Simulation summary

AlB₃N₂P₂ (space group Cm), two-dimensional (2D) nanosheet, 1 ML / evGW0@r²SCAN / spectral absorptance of the suspended film at a wavelength of 589 nm: 0.000 % / spectral absorptance of the suspended film at a wavelength of 193 nm: 9.083 %
rock-salt KBr (space group Fm3̄m), (001)-oriented surface, film 13.1 angstroms in thickness / HSE06 / spectral absorptance of the suspended film at a wavelength of 589 nm: 0.000 % / spectral absorptance of the suspended film at a wavelength of 193 nm: 2.695 %
rock-salt CdO, (001)-oriented surface, film 16.5 angstroms in thickness / SOGGA / spectral absorptance of the suspended film at a wavelength of 589 nm: 6.278 % / spectral absorptance of the suspended film at a wavelength of 193 nm: 21.39 %
ScTaO₄ (space group P2/m), two-dimensional (2D) nanosheet, 1 ML / HISS+SOC / spectral absorptance of the suspended film at a wavelength of 589 nm: 0.000 % / spectral absorptance of the suspended film at a wavelength of 193 nm: 0.988 %